Calculated properties

[DFT-HSE06] Hg3CdS4 [Pmn21], In on Cd's site: (+/0) donor level above the valence band = 0.89 eV, (+/0) donor level below the conduction band = 0.00 eV